Calculated properties

Compound & Symmetry & System & Method & Remark & Result \\
\hline
dried amorphous SiO2 surface with strained, exposed Si and a free OH density of 1.4 nm⁻² & - & C atom (in C3H6O; bonded to O and 2 C, and to O of the surface) of reacted acetone (inserted into a surface Si-O bond), surface coverage 0.69 nm⁻² & PBEsol ΔSCF on r2SCAN+rVV10 geometries & its lab check passed, but had no case like this; one small patch, and a learned potential made the glass; the surface is metastable, as it has a lower form; other products may be lower & core-level C 1s binding energy (from the vacuum level of the adsorbate-free surface, calibrated to one measured line) 294.08 eV \\
amorphous In-Ga-Zn-O (In:Ga:Zn = 3:1:2) & - & O atom (bonded to 1 In, 2 Ga and 1 Zn; 2.67 Å from the defect) at an O vacancy holding two H (charge 0; as two H on metals; the missing O was bonded to 2 In and 1 Ga; nearest metals In at 1.8 Å, Ga at 2.1 Å, In at 2.4 Å, Ga at 3.1 Å and Zn at 3.4 Å) & r2SCAN meta-GGA & not checked against measurements; a learned potential made the glass; includes a lasting rearrangement of the glass; with the core hole its sign may differ & initial-state O 1s binding-energy shift (relative to its element's mean in the defect-free film) -0.25 eV; initial-state O 1s binding-energy shift (relative to the same atom without the defect) 0.01 eV \\
gas-phase dissociation IrCp(CO)(OH2) → Ir(CO)(OH2) + Cp & - & - & B2GP-PLYP-D3(BJ)//ωB97X-D3(BJ) & not checked against measurements & bond dissociation energy at 0 K 3.03 eV \\
p(2×2)-O/Ir(111) (0.25 ML, fcc hollow) & - & Si atom (in Cl3Si; bonded to 3 Cl, and to O of the surface) of reacted SiCl4 (split into Cl3Si (on Ir and O) and Cl (on Ir)), surface coverage 0.98 nm⁻² & r2SCAN ΔSCF on r2SCAN+rVV10 geometries & not checked against measurements; other products may be lower & core-level Si 2p3/2 binding-energy shift (relative to Si bonded to 4 Cl in gaseous SiCl4, after adding the adsorbate-free surface's work function) -2.34 eV; initial-state part of the Si 2p3/2 shift (relative to Si bonded to 4 Cl in gaseous SiCl4, after adding the adsorbate-free surface's work function) -0.40 eV; final-state (screening) part of the Si 2p3/2 shift (relative to Si bonded to 4 Cl in gaseous SiCl4, after adding the adsorbate-free surface's work function) -1.94 eV \\
inward transport of hydrogen atoms at the (111)-oriented aluminum surface & - & 2.0 × 10¹⁴ H atoms/cm², from the preferred subsurface site in the top 2.15 Å to the preferred site 2.15–4.3 Å deep, tunneling not included & r2SCAN+rVV10 + harmonic transition-state theory on rescaled rev-vdW-DF2 geometries and vibrations & - & log10 of the rate constant in s⁻¹ (200 °C) 10.0; log10 of the rate constant in s⁻¹ (300 °C) 10.5; log10 of the rate constant in s⁻¹ (400 °C) 10.9 \\
Br transfer to the surface (MoO2Br2* → MoO2Br* + Br*) on the Si-terminated (112) slab of tetragonal MoSi2 with a preadsorbed O layer of 12.1 atoms nm⁻² & - & periodic surface cell of 1.24 square nanometres & harmonic transition-state theory on optB88-vdW//rev-vdW-DF2 & the same calculation in rev-vdW-DF2 missed its lab check on clean surfaces' barriers; the surface itself rearranges; the layer rearranges into a higher form than its reference, and a lower one may exist; it may split as it lands; the layer has a lower arrangement that the search missed; may include a further rebuilding of the surface & log10 of the forward rate constant in s⁻¹ (200 °C) -12.7; log10 of the forward rate constant in s⁻¹ (300 °C) -8.7; log10 of the forward rate constant in s⁻¹ (400 °C) -5.9 \\
atomic Br adsorbed on fluorinated monoclinic HfO2(-111), with 18.3 F per nm² & - & coverage 0.76 per nm² & RPBE-D3//r2SCAN+rVV10 & not checked against measurements; the surface is metastable, as it has a lower form; a bond of the surface opens & adsorption energy (negative if bound) -0.16 eV; adsorption energy (against half a free Br2 molecule) 0.96 eV \\
amorphous Ga-Zn oxide (Ga:Zn = 1:5) & - & Zn atom (neighbours O at 1.91, 1.96 and 1.99 Å; nearest metal Zn at 2.83 Å; 1.89 Å from the defect) at an O vacancy (charge +1; the missing O was bonded to 1 Ga and 2 Zn; nearest metals Ga at 1.7 Å, Zn at 1.9 Å, Zn at 2.3 Å, Zn at 3.3 Å and Zn at 3.6 Å) & LAK on r2SCAN geometries & not checked against measurements; a learned potential made the glass; the structure isn't a minimum in HSE06; the isotropic part lacks core polarization; this form is never the stable one in HSE06 & isotropic ⁶⁷Zn hyperfine coupling 45.0 MHz; principal ⁶⁷Zn hyperfine value (smallest in size) 37.5 MHz; principal ⁶⁷Zn hyperfine value (middle in size) 40.7 MHz; principal ⁶⁷Zn hyperfine value (largest in size) 56.9 MHz \\
niobium(III) nitride & No. 187 & vacancy-assisted aluminum migration, N-site species + V_N pair, chemical-potential range cut off by elemental precipitation or spontaneous vacancies, stability against other compounds not imposed & r2SCAN meta-GGA & this method missed its lab check; an upper bound; diffusion in real samples may be far faster & activation energy of diffusion with equilibrium vacancies (Nb-rich) 4.91 eV; activation energy of diffusion with equilibrium vacancies (N-rich) 7.57 eV \\
am-InGaZnO4 & - & O atom (neighbours Zn at 2.03 Å (which has 5 O), Zn at 2.09 Å (4 O), In at 2.15 Å (5 O), In at 2.27 Å (5 O); 2.82 Å from the defect) at an O vacancy (charge +1; the missing O was bonded to 3 In and 1 Ga; nearest metals In at 2.1 Å, In at 2.3 Å, Ga at 2.3 Å, In at 2.5 Å and Ga at 3.4 Å) & HSE06 on r2SCAN geometries & a learned potential made the glass; it may ionize in a larger cell; this form is never the stable one in HSE06 & net s spin on the atom (in its PAW sphere) 0.007 electrons; net p spin on the atom (in its PAW sphere) 0.035 electrons \\
H2S adsorbed on bare tetragonal SrTiO3(001), TiO2-ended & - & coverage 0.83 per nm², intact & r2SCAN+rVV10 & not checked against measurements; the real surface's reconstruction is left out & adsorption energy (negative if bound) -0.68 eV \\
gaseous In(NEtMe)3⁺ & - & doublet, cation of: tris(ethylmethylamido)indium & ωB97X-D3(BJ) & - & shortest In-N distance (center to ligand) 1.973 Å; longest In-N distance (center to ligand) 2.251 Å; smallest N-In-N angle 97 degrees; largest N-In-N angle 159 degrees \\